| Crystal | Space group | Method | Remark | Maximum zone-center phonon frequency (no LO-TO splitting) [cm^-1] |
|---|---|---|---|---|
| ordered Cd0.2Zn0.8S0.4Se0.6 | Imm2, no. 44 | Stillinger-Weber (force field) | without LO-TO splitting | 438 |